Simulation summary

PBEsol on HSE06 geometries predicts that a Si vacancy (charge 0; 7.7 Å into the Si0.5Ge0.5 from the interface; nearest its centre are Ge at 2.0 Å, Si at 2.1 Å and Si at 2.1 Å) in a stack of heteroepitaxial Si₀.₅Ge₀.₅ on Si(001) constrained to the substrate's in-plane lattice constant (remark: atoms' shifts narrowly missed their lab check; one small model of the interface) has a defect-induced Ge 2p core-level binding-energy shift without final-state effects, for an individual atom 2.0 Å from the defect centre of 0.09 eV, a defect-induced ΔEB(Si 2p) (initial state, averaged over 2 atoms 2.1 Å from the defect center) of 0.40 eV, a defect-induced Ge 2p core-level binding-energy shift without final-state effects, for an individual atom 2.1 Å from the defect centre of 0.02 eV, a defect-induced Si 2p core-level binding-energy shift without final-state effects, for an individual atom 3.5 Å from the defect centre of 0.31 eV, a defect-induced ΔEB(Ge 2p) (initial state, averaged over 2 atoms 3.5 Å from the defect center) of 0.11 eV and a defect-induced Si 2p core-level binding-energy shift without final-state effects, for an individual atom 3.6 Å from the defect centre of 0.26 eV.